Simulation summary

A neutral La-site vacancy in LaYCN2O2 in P3m1, #156 (28-atom cell, chemical potentials of the pure elements) was studied in LDA (remark: doubtful: it includes the strain energy of another functional's geometry), where its defect formation energy equals 12.91 eV.
Within vdW-DF-C09, Cd incorporated on the Cu sublattice in CuIn2PSe2 in I-4m2, #119 (sublattice concentration 1/5) (remark: doubtful: it includes the strain energy of another functional's geometry) is found to have a substitution energy of -0.14 eV.
A neutral Na-site vacancy (next to 4 Bi, 1 Cs and 6 Na) in CsNa5Bi2 in P3m1, #156 (32-atom cell, chemical potentials of the pure elements) was studied in PBEsol+D3 (remark: doubtful: it includes the strain energy of another functional's geometry), where its defect formation energy equals 1.28 eV.
Within PET-OMat-S (machine-learned potential), In incorporated on the Zn sublattice in UNi4Zn in F-43m, #216 (sublattice concentration 1/4) is found to have a substitution energy of 0.38 eV.
Cu incorporated on the Ir sublattice in Hf2MnIr in Fm-3m, #225 (sublattice concentration 1/8) was studied in HSE06 (remark: doubtful: it includes the strain energy of another functional's geometry), where its substitution energy equals 2.87 eV.
CaAg2GaS4 in I-42m, #121 was studied in MACE-MPA-0 (machine-learned potential), where its lowest optical phonon at the zone centre (negative if imaginary) equals 27.31 cm⁻¹.
Experiment gives SrRuO3 (orthorhombic) a saturation moment per atom of 0.28 μB (low temperature). cubic SrRuO3 was studied in LDA, where its net moment equals 0.23 μB/atom.
Within PBEsol, Pt4PdZn5 in P4/mmm, #123 is found to have a bulk modulus of 196 GPa.
Within HSE06, RbTlIn2I4 in P2/m, #10 is found to have a volume of 45.9 Å³/atom.
Within r2SCAN, Ag incorporated on the Cu sublattice in Hf3Cu2Al7 in C2/m, #12 (sublattice concentration 1/6) is found to have a lattice constant a of 9.099 Å, a lattice constant b of 5.255 Å, a lattice constant c of 8.694 Å, a mean distance from the doped site to its 6 nearest neighbours of 2.564 Å and a change in volume per atom of 1.126 %.
Sb substituting for As (site 3 of 3) in Y2CoNi3As4 in C222 (1 in 12) was studied in PBEsol (remark: doubtful: it relaxed to a cell whose proportions differ from the given one's by over 8%), where its density of states within about 0.4 eV of the Fermi level equals 0.527 states/eV per atom, its spin polarisation near the Fermi level equals -6.98 %, its net spin moment of the cell equals 0.661 μB and its largest spin moment on one atom equals 0.475 μB.
Within PBEsol, Ag2Al2SeS3 in C2, #5 is found to have a bulk modulus of 71 GPa.
Within r²SCAN+rVV10, a 2D slab of WMoO6 in Pm, #6 (2 ML) (remark: doubtful) is found to have an ionization energy of 8.03 eV.
A neutral Pt-site vacancy (next to 4 Pd and 8 Pt) in Pt6PdSn in P4/mmm, #123 (32-atom cell, chemical potentials of the pure elements) was studied in r2SCAN, where its defect formation energy equals 1.50 eV.
Cr substituting for V in Y2VO5 in C2/c (1 in 4) was studied in PBEsol, where its substitution energy equals 1.49 eV.
Within PBEsol, KFeCl3 in C2/m, #12 is found to have a mean distance from Fe to its 4 nearest neighbours of 2.252 Å.